Calculated properties

According to PBEsol at r²SCAN's lattice, the (Ta_Hf + N_O) complex in HZO (Pc) (C1-symmetry defect of charge -2 at a 4-fold coordinated oxygen site, polar orthorhombic structure with alternating (001) layers of hafnium and zirconium) has a d(N–Ta) at the defect of 1.980 Å.